First-principles data

CaF2 (Fm-3m), Y on Ca's site | DD-RSH-CAM (remark: a lower state may be missing; this method missed its lab check on levels) | ZPL energy for hole capture by the 0 charge state: 11.86 eV | structural relaxation energy after a defect of charge 0 captures a hole: 1.90 eV | ⟨ħω⟩ (h⁺ capture, initial q = 0): 47 meV | Huang–Rhys factor (lower bound) for hole capture in the 0 charge state: 40.2 | classical energy barrier for hole capture by multiphonon emission at charge 0: 13.04 eV | vertical emission energy for radiative hole capture by the 0 state: 9.96 eV
biaxially strained Cl-covered Si(001)-(2×1), ε = +1.5%, reaction H2(g) + Cl* → H* + HCl(g) (exchange with a surface group; the two bonds swap partners) at a surface Si atom, A = 2.44 nm² per surface cell | HSE06-D3(BJ)//r2SCAN+rVV10 (remark: not checked against measurements) | energy barrier measured from the adsorbed state: 1.93 eV | ΔETS with reactants at infinite separation as reference: 1.88 eV | Eb,rev referenced to the adsorbed products: 1.28 eV